## CuF3 (copper(III) fluoride) [P6_322], Cd at the Cu position, substituted fraction x = 1/6
B3PW91 results
calculated largest gap near EF: 1.452 eV
calculated energy gap between occupied and unoccupied states: 0.000 eV
M_tot per cell: 0.997 μB
maximum atom-resolved spin moment: 1.147 μB

## macedonite (lead titanate), Sn at the Pb position, substituted fraction x = 1/8
r2SCAN results
calculated largest gap near EF: 1.712 eV
calculated energy gap between occupied and unoccupied states: 1.712 eV